Calculations on Tc at the Al position (Tc_{Al}) in alpha-Al2O3 (charge +1, spin 3/2, about C3 symmetry, nucleus: Al with 6 O at 1.84 to 1.99 Å, 3.56 Å from the atom with the most spin, mean of 3 alike) with PBEsol on HSE06 geometries (remark: the isotropic part lacks core polarization) yield an a_iso(²⁷Al) of 4.72 MHz and a ²⁷Al dipolar hyperfine coupling b (A_∥ = a_iso + 2b) of 0.77 MHz.

Calculations on Os at the Al position (Os_{Al}) in wurtzite AlN [P6_3mc, #186] (charge +2, spin 1/2, about Cs symmetry, nucleus: Al with 4 N at 1.86 to 1.95 Å, 3.24 Å from the atom with the most spin, mean of 2 alike) with DD-PBE0 on HSE06 geometries (remark: the isotropic part lacks core polarization) yield an a_iso(²⁷Al) of 9.34 MHz and a ²⁷Al dipolar hyperfine coupling b (A_∥ = a_iso + 2b) of 1.32 MHz.